Calculated properties

Calculations on migration of the hydrogen interstitial in rock-salt ZrN (space group No. 225) (path: the lowest for long-range travel) with RPBE (remark: not checked against measurements) yield a migration barrier of 1.22 eV, a migration volume (positive if pressure raises the barrier) of 2.2 Å³, a slope of the migration barrier with tensile biaxial strain in the (001) plane (minimum over orientations) of -136 meV/%, a slope of the migration barrier with tensile biaxial strain in the (001) plane (maximum over orientations) of -9 meV/%, a slope of the migration barrier with tensile strain under uniaxial stress along [100] (minimum over orientations) of -56 meV/% and a slope of the migration barrier with tensile strain under uniaxial stress along [100] (maximum over orientations) of 48 meV/%. Calculations on the reaction Ru(EtCp)(dmpd) → C14H19Ru* + H* (by C-H scission; Ru(EtCp)(dmpd) = (2,4-dimethylpentadienyl)(ethylcyclopentadienyl)ruthenium) at a full inhibitor layer of trimethoxy(propyl)silane (bound by Si(nPr)(OMe)3 → SiC6H15O3* + ½ H2; 1.9 per nm²) on Ru (0001), bare (10 Pa gas pressure, 1.57 nm² cell) with transition-state theory on rev-vdW-DF2//r²SCAN+rVV10 (remark: not checked against measurements; an unconfirmed saddle; with estimated vibrations) yield a Arrhenius activation energy of the reaction from the adsorbed state (250 °C) of 1.76 eV, a log10 of the rate constant of the reaction from the adsorbed state in s⁻¹ (250 °C) of -2.9 and a log10 of the reaction probability per collision (250 °C) of -16.8. With ωB97M-V//ωB97X-D3(BJ), we obtain for the gas-phase ion-pair formation e⁻ + WO2(OMe) → WO2⁻ + OCH3⁺ (rearranged) + e⁻ (remark: not checked against measurements) a thermochemical threshold energy at 0 K of 9.85 eV. Calculations on the gas-phase reaction Al(CH3)3 + Si(OH)(NH2)3 → Al(OSi(NH2)3)(CH3)2 + CH4 (second reactant: a molecular model of a silanol on nitride; surface modeled: silicon nitride) with PBE0-D3(BJ)//ωB97X-D3(BJ) (remark: not checked against measurements) yield an activation enthalpy at 298 K (from separated reactants, singlet path) of -41.3 kJ/mol. With r²SCAN on r²SCAN+rVV10 geometries, we obtain for a surface Zn atom (bonded to 4 O; 1.3 Å below the adsorbate-free surface's top heavy atom; one of 4 alike) beside reacted InMe3 (split into C2H6In (on O) and CH3 (on Zn)) on hydroxylated wurtzite ZnO(0001) surface with 5.6 OH per nm² in bridge sites (surface coverage 0.92 nm⁻²) (remark: the slab has an unscreened polarization field; other products may be lower) a Bader charge of Zn (ground state) of 1.29 e, a Bader charge of Zn (with the core hole, counting its charge) of 1.86 e and a range of the initial-state Zn 2p3/2 shifts over the like atoms (highest less lowest) of 0.10 eV. Calculations on the gas-phase dissociation CH2CHO → CH2=C=O + H (parent molecule: vinoxy radical) with ωB97M-V//ωB97X-D3(BJ) (remark: not checked against measurements) yield a bond dissociation energy at 0 K of 1.49 eV. With collision theory for hard spheres 5 Å across, we obtain for vapor-phase SiCl2 insertion into a bond of NbBr5 producing Nb(SiBrCl2)Br4 (remark: not checked against measurements; no saddle was found, and the real rate may be far lower; may be far slower at low pressure) a log10 of an upper bound on the rate constant in cm³ molecule⁻¹ s⁻¹ (100 °C, high-pressure limit) of -9.6, a log10 of an upper bound on the rate constant in cm³ molecule⁻¹ s⁻¹ (200 °C, high-pressure limit) of -9.6, a log10 of an upper bound on the rate constant in cm³ molecule⁻¹ s⁻¹ (300 °C, high-pressure limit) of -9.5 and a log10 of an upper bound on the rate constant in cm³ molecule⁻¹ s⁻¹ (400 °C, high-pressure limit) of -9.5. With HSE06-D3(BJ)//r²SCAN+rVV10, we obtain for a neutral Zn atom on In's site in H-passivated InP(001) with a 2×2 reconstruction (dimers with one H each, 1.39 nm² simulation cell) (remark: r2SCAN+rVV10 missed its lab check; a carrier lies partly on the slab's underside; its electronic state is in doubt) a segregation energy from the tenth atomic layer to the second atomic layer (negative if favourable) of -0.16 eV, a segregation energy from the tenth atomic layer to the fourth atomic layer (negative if favourable) of -0.18 eV, a segregation energy from the tenth atomic layer to the sixth atomic layer (negative if favourable) of -0.04 eV and a segregation energy from the tenth atomic layer to the eighth atomic layer (negative if favourable) of -0.03 eV. Calculations on Mo(NH3)Br3* → Mo(NH2)Br3* + H* on the Mo/N-terminated β-Mo2N(001) surface with r²SCAN+rVV10//rev-vdW-DF2 (remark: this method puts whole depositions too far uphill; may include the slab's own magnetism) yield a reaction energy (each species adsorbed separately) of -1.13 eV. Calculations on migration of the oxygen interstitial in CuAl2 (space group No. 140) with r²SCAN (remark: not checked against measurements) yield a migration barrier for diffusion along [001] (without zero-point energy) of 1.38 eV and a migration barrier for diffusion along [001] (with zero-point energy) of 1.37 eV. With ωB97M-V//ωB97X-D3(BJ), we obtain for gaseous ReCl3 (name: rhenium trichloride) a Re 5d share of the orbital emptied by vertical ionization of 52 %, a Cl 3p share of the orbital emptied by vertical ionization of 41 %, a Re 6s share of the orbital emptied by vertical ionization of 4 % and a root-mean-square radius of the orbital emptied by vertical ionization of 1.8 Å. With PBE0-D3(BJ), we obtain for gaseous Ge(SiMe3)Cl3 a dipole moment of 4.96 D, a HOMO energy of -8.04 eV, a calculated HOMO-LUMO gap of 6.88 eV, a zero-point energy of 304.3 kJ/mol, a standard entropy at 298 K of 490 J/(mol K) and a harmonic wavenumber of the strongest infrared band of 864 cm-1. Calculations on perovskite SrTiO3 with 1 Ta for Ti and 1 N for O in 8 formula units (lowest arrangement found, stress-free, space group P1, pseudocubic axes a ≤ b ≤ c, single domain at 0 K and fixed strain) with r²SCAN+rVV10 with PBEsol's Born charges and ε∞ (remark: this method missed its lab check; seems to include a switch that may be irreversible; the cell is polar, so this may be a frozen ferroelectric's response; omits the quantum motion that keeps real SrTiO3 non-polar) yield a permittivity between fields of ±1 MV/cm (along a) of 199, a polarization induced by 1 MV/cm (along a, in the stiffer sense) of 11.69 μC/cm², an energy density stored at 1 MV/cm (along a, in the stiffer sense) of 4.57 J/cm³, a polarization induced by 1 MV/cm (along a, in the softer sense) of 23.30 μC/cm² and an energy density stored at 1 MV/cm (along a, in the softer sense) of 4.09 J/cm³. With ωB97M-V/SMD//B3LYP-D4, we obtain for the aqueous cleavage of the Si-O bond of SiF3-OSiH3 (a cluster model of SiO2) by water (helped by F⁻) (3 further explicit waters, etchant at 1 mol/L, associative path) (remark: this method missed its lab check) a gas-phase electronic part of the Gibbs energy barrier at 25 °C of 29.8 kJ/mol, a continuum solvation part of the Gibbs energy barrier at 25 °C of 46.5 kJ/mol, a zero-point part of the Gibbs energy barrier at 25 °C of -11.0 kJ/mol, a thermal enthalpy part of the Gibbs energy barrier at 25 °C of 1.7 kJ/mol and an entropic (-TΔS) part of the Gibbs energy barrier at 25 °C of -6.7 kJ/mol. Calculations on gaseous Re(OH)3 (name: trihydroxorhenium) with r²SCAN-D4//ωB97X-D3(BJ) (remark: the singlet is spin-contaminated, so the true gap is probably about twice this) yield an electronic energy of the singlet relative to the triplet of 0.35 eV. With r²SCAN+rVV10, we obtain for the SiF4/NiAl(110) adsorption system with a bare substrate (molecular adsorption, coverage 1.08 nm⁻²) (remark: partly dissociated, with a bond stretched by over 18%) a deformation energy of the surface of 0.31 eV, a deformation energy of the adsorbate of 5.27 eV, an interaction energy of the deformed adsorbate and surface of -6.18 eV, a nonlocal dispersion term of the adsorption energy of -0.30 eV, a zero-point energy change on adsorption of -0.04 eV and a highest harmonic wavenumber of the adsorbate of 928 cm-1. Calculations on W on Mo's site at the top of the slip by 1/2[1-11] on (110) in Mo (space group No. 229) with RPBE on r²SCAN geometries (remark: not checked against measurements) yield a segregation energy (on the site nearest the fault plane, negative if bound) of 0.047 eV and a segregation energy (on the lowest site near the fault, negative if bound) of 0.003 eV. With HSE06-D3(BJ)//r²SCAN+rVV10, we obtain for the reaction O-H* + HfCl4 → O-HfCl3* + HCl at a full inhibitor layer of 2,2,6,6-tetramethyl-3,5-heptanedione (enol) (bound by Hthd + OH* → C11H19O2* + H2O; 1.7 per nm²) on amorphous HfO2 with 6.7 OH per nm² (1.19 nm² cell) (remark: not checked against measurements; a surface atom is drawn up, over an unknown barrier; an unconfirmed saddle; one patch of a glass that a learned potential made) a transition-state energy (relative to the separated reactants) of 0.43 eV, an activation barrier (from the adsorbed state) of 1.03 eV and a shift of the transition-state energy by the inhibitor (inhibited less uninhibited surface, each at its best site) of 2.20 eV. With r²SCAN ΔSCF, we obtain for an a-InGaZnO4 model prepared by cooling at 3 K/ps (pristine structure from quench run 7) (remark: such values missed their lab check; a learned potential made the glass) a change in the mean binding-energy difference O 1s less In 3d (relative to crystalline In2O3) of 0.12 eV, a change in the mean binding-energy difference O 1s less Ga 2p (relative to crystalline β-Ga2O3) of -0.17 eV and a change in the mean binding-energy difference O 1s less Zn 2p (relative to crystalline ZnO) of -0.23 eV. With vdW-DF2, we obtain for W(NtBu)2(NMe2)2 adsorbed on TiN(111), with a full layer of NH in the places of the next N (molecular adsorption, coverage 0.68 nm⁻²) (remark: not checked against measurements; an idealized termination) an adsorption energy (negative if bound) of -0.87 eV. With transition-state theory with Eckart tunneling on ωB97M-V//ωB97X-D3(BJ), we obtain for the gas-phase reaction Si(CH3)3(OCH3) + Si(OH)(CH3)(OSiH3)2 → Si(CH3)(OSiH3)2(OSi(CH3)3) + CH3OH (second reactant: a molecular model of a silanol beside a methyl; surface modeled: a low-k organosilicate) (remark: not checked against measurements) a log10 of the rate constant in cm³ molecule⁻¹ s⁻¹ (100 °C, high-pressure limit) of -30.6, a log10 of the rate constant in cm³ molecule⁻¹ s⁻¹ (200 °C, high-pressure limit) of -27.8, a log10 of the rate constant in cm³ molecule⁻¹ s⁻¹ (300 °C, high-pressure limit) of -26.0 and a log10 of the rate constant in cm³ molecule⁻¹ s⁻¹ (400 °C, high-pressure limit) of -24.7. Calculations on the fourth transition state in the aqueous cleavage of the Si-Sn bond of SiH2(OH)-SnH3 (a cluster model of SiGeSn) by HF (3 further explicit waters, etchant at 1 mol/L, associative path; at this point: H transfer) with ωB97M-V/SMD//B3LYP-D4 yield an intrinsic atomic orbital charge on the central Si of 1.45 e and an intrinsic atomic orbital charge on the leaving Sn of 0.09 e. Calculations on CH4 dissociation to CH3 + H on Rh(111) with 7.9 preadsorbed CH3 per nm² (lateral cell area: 1.01 nm²) with r²SCAN+rVV10//rev-vdW-DF2 (remark: the same calculation in rev-vdW-DF2 missed its lab check on clean surfaces' barriers; the layer rearranges into a higher form than its reference, and a lower one may exist; the barrier may be too high, as the path starts above the reactants' lowest state; the search may have missed a lower arrangement of the layer; the slab's lower magnetic state isn't used) yield a reverse activation barrier from the separately adsorbed products of 0.37 eV. Calculations on WCl6 (space group No. 148) with RPBE//rev-vdW-DF2 (remark: not checked against measurements; has imaginary modes) yield a harmonic enthalpy of formation at 298 K (from solid W and Cl2 gas at 1 bar) of -0.774 eV/atom. With RPBE + harmonic transition-state theory on rescaled rev-vdW-DF2 geometries and vibrations, we obtain for H in-diffusion at Al/Rh-terminated RhAl(110) (without tunnelling corrections, from the most favourable site in the first 2.15 Å below the surface to the most favourable one 2.15–4.3 Å deep, 1.3 H atoms/nm²) (remark: not checked against measurements) a log10 of the rate constant in s⁻¹ (200 °C) of 7.1, a log10 of the rate constant in s⁻¹ (300 °C) of 8.1 and a log10 of the rate constant in s⁻¹ (400 °C) of 8.9. Calculations on an isolated Sr⁰–Te⁰ atom pair (lowest-energy electronic solution found, vs. two non-interacting atoms) with scalar-relativistic r²SCAN (remark: not checked against measurements) yield an interaction energy (0.3 Å apart) of 11504.6 eV, an interaction energy (0.35 Å apart) of 7889.5 eV, an interaction energy (0.4 Å apart) of 5439.2 eV, an interaction energy (0.45 Å apart) of 3868.5 eV, an interaction energy (0.5 Å apart) of 2854.1 eV and an interaction energy (0.6 Å apart) of 1661.3 eV. With PBE0-D3(BJ)//ωB97X-D3(BJ), we obtain for the polar dissociation of an isolated SiH2FCl molecule to SiH2Cl⁺ and F⁻ by electron impact (remark: not checked against measurements) a thermochemical threshold energy at 0 K of 11.08 eV. With r²SCAN on r²SCAN+rVV10 geometries, we obtain for the reaction Si-N + H2 → Si-H + H-N of one molecule with one Si-N bond in hydrogenated amorphous silicon carbonitride (SiCN:H) with 39% H (modelled as Si36N22C28H54) (at one 1.78 Å bond picked as typical, with the attacked Si bonded to 3 N and 1 C, and the leaving N to 3 Si at angles of 120° and 125° to the bond) (remark: barely checked against measurements; the glass is a bond-switching model; other bonds change too; probably about 0.2 eV too low, to judge by coupled cluster on molecules; the highest of 3 saddles; a higher saddle may lie on the way) a transition-state energy (relative to the free gas and the empty glass) of 2.35 eV and an activation barrier (from the molecule's lowest state beside the bond) of 2.33 eV. With LAK on r²SCAN geometries, we obtain for an O atom (bonded to 2 In and 2 Zn; 2.47 Å from the defect) at interstitial H (charge -1; as a hydroxyl; nearest metals Zn at 2.4 Å, In at 2.5 Å, Zn at 2.6 Å, In at 2.6 Å and Zn at 2.8 Å) in amorphous In-Zn oxide (In:Zn = 1:3) (remark: such values missed their lab check; a learned potential made the glass; metals trap two of the electrons, and in HSE06 such forms are almost never as stable as charge +1; includes a lasting rearrangement of the glass) a quadrupole coupling C_Q of ¹⁷O of -2.18 MHz. Calculations on boron substituting for aluminum (B(Al)) in w-AlN (charge +1, spin 1/2, about Cs symmetry, nucleus: N with 3 Al at 1.88 to 1.90 Å, with the most spin) with HSE06 yield an isotropic ¹⁴N hyperfine coupling a of 24.5 MHz, an axial ¹⁴N hyperfine coupling b (A∥ = a + 2b) of 36.9 MHz, a quadrupole coupling eQVzz/h of ¹⁴N of 5.85 MHz, a field-gradient asymmetry η of 0.03, a net spin on the atom (in its Voronoi cell) of 0.814 electrons and a net s spin on the atom (in its PAW sphere) of 0.019 electrons. With a collision-limit estimate on ωB97M-V//PBE0-D3(BJ), we obtain for the gas-phase reaction Sc(C5Me5)3 → Sc(C5Me5)2 + C5Me5 (remark: not checked against measurements) a log10 of an upper bound on the high-pressure rate constant in s⁻¹ (200 °C) of 7.9, a log10 of an upper bound on the high-pressure rate constant in s⁻¹ (300 °C) of 10.6 and a log10 of an upper bound on the high-pressure rate constant in s⁻¹ (400 °C) of 12.5. Calculations on a substitutional platinum dopant (Pt(Si)) in c-Si (charge -1, spin 1/2, about C1 symmetry, nucleus: Si with 4 Si at 2.35 to 2.36 Å, 3.73 Å from the atom with the most spin) with DD-PBE0 on HSE06 geometries (remark: not the lowest state that a search found; the ground state is unsure; the isotropic part lacks core polarization) yield an isotropic ²⁹Si hyperfine coupling a of -30.0 MHz and an axial ²⁹Si hyperfine coupling b (A∥ = a + 2b) of -3.29 MHz.